Simulation summary

Formula	System	Functional	Remark	Log10 of the equilibrium constant at 25 °C
complexation of aqueous Hf(OH)4(H2O)2 by C7H5NO4 to form Hf(C7H3NO4)(OH)2(H2O)2 plus 2 H2O	ligand, in any protonation state: dipicolinate	ωB97M-V/C-PCM//B3LYP-D4 with no outer waters	not checked against measurements, and ωB97M-V/SMD's mean absolute error on binding constants is 9.3 log units	19.2
the aqueous equilibrium [Ti(OH)4(H2O)2] + C6H15NO3 ⇌ [Ti(C6H13NO3)(OH)2] + 4 H2O	ligand, in any protonation state: triethanolamine	ωB97M-V/C-PCM//B3LYP-D4 with no outer waters	not checked against measurements, and ωB97M-V/SMD's mean absolute error on binding constants is 9.3 log units	13.5
formation of [Ti(NH3)(OH)4(H2O)] and H2O from [Ti(OH)4(H2O)2] and NH3 in aqueous solution	-	LC-ωPBE-D3(BJ)/SMD//B3LYP-D4 with no outer waters	not checked against measurements, and ωB97M-V/SMD's mean absolute error on binding constants is 9.3 log units	3.8
[TiO(C2H4O2)(H2O)4]²⁺ + C2H4O2 ⇌ [TiO(C2H4O2)2(H2O)3]²⁺ + H2O in water	ligand, in any protonation state: acetate	r²SCAN-D4/SMD//B3LYP-D4 with 12 explicit outer waters	not checked against measurements, and ωB97M-V/SMD's mean absolute error on binding constants is 2.5 log units	-1.7
formation of [Ge(C2H4O2)(OH)4]²⁻ and 2 H2O from [Ge(OH)6]²⁻ and C2H6O2 in aqueous solution	ligand, in any protonation state: ethylene glycol	LC-ωPBE-D3(BJ)/SMD//B3LYP-D4 with no outer waters	not checked against measurements, and ωB97M-V/SMD's mean absolute error on binding constants is 9.3 log units	4.1
ligand exchange between [WO2(C2O4)(OH)(H2O)]⁻ and C2H2O4 yielding [WO2(C2HO4)(C2O4)(H2O)]⁻ and H2O in aqueous solution	ligand, in any protonation state: oxalate	r²SCAN-D4/SMD//B3LYP-D4 with no outer waters	not checked against measurements, and ωB97M-V/SMD's mean absolute error on binding constants is 9.3 log units	-2.3
the aqueous equilibrium [TiO(OH)4]²⁻ + C3H6O3 ⇌ [TiO(C3H4O3)(OH)2]²⁻ + 2 H2O	ligand, in any protonation state: L-lactate	PBE0-D3(BJ)/SMD//B3LYP-D4 with 12 explicit outer waters	not checked against measurements, and ωB97M-V/SMD's mean absolute error on binding constants is 2.5 log units	12.0
formation of [TeO(C2H5NO2)(OH)2] and H2O from [TeO(OH)2(H2O)] and C2H5NO2 in aqueous solution	ligand, in any protonation state: glycinate	r²SCAN-D4/SMD//B3LYP-D4 with no outer waters	not checked against measurements, and ωB97M-V/SMD's mean absolute error on binding constants is 9.3 log units	2.7
complexation of aqueous Pt(OH)4(H2O)2 by C2H5NO2 to form Pt(C2H4NO2)(OH)3(H2O) plus 2 H2O	ligand, in any protonation state: glycinate	LC-ωPBE-D3(BJ)/SMD//B3LYP-D4 with no outer waters	not checked against measurements, and ωB97M-V/SMD's mean absolute error on binding constants is 9.3 log units	18.0
[Zr(H3SiO4)(OH)(H2O)6]²⁺ + H4SiO4 ⇌ [Zr(H3SiO4)2(H2O)6]²⁺ + H2O in water	ligand, in any protonation state: silicate	ωB97M-V/C-PCM//B3LYP-D4 with no outer waters	not checked against measurements, and ωB97M-V/SMD's mean absolute error on binding constants is 9.3 log units	3.9
complexation of aqueous Ti(C5H7O2)(OH)3(H2O) by C5H8O2 to form TiO(C5H7O2)2(H2O) plus 2 H2O	ligand, in any protonation state: acetylacetonate	PBE0-D3(BJ)/SMD//B3LYP-D4 with no outer waters	not checked against measurements, and ωB97M-V/SMD's mean absolute error on binding constants is 9.3 log units	4.7
the aqueous equilibrium [Sn(OH)4(H2O)2] + C10H16N2O8 ⇌ [Sn(C10H12N2O8)(H2O)2] + 4 H2O	ligand, in any protonation state: ethylenediaminetetraacetate	ωB97M-V/C-PCM//B3LYP-D4 with no outer waters	not checked against measurements, and ωB97M-V/SMD's mean absolute error on binding constants is 9.3 log units	28.8